First-principles data

We ran PET-MAD-S 1.6 (machine-learned potential) on tetragonal Hf2WAg [P4/mmm] and found that its frequency of the lowest Γ-point optical mode (negative values denote imaginary frequencies) is 91.49 cm⁻¹. We ran r2SCAN on tetragonal YV2Sn2 [I4/mmm] and found that its frequency of the lowest Γ-point optical mode (negative values denote imaginary frequencies) is 58.31 cm⁻¹.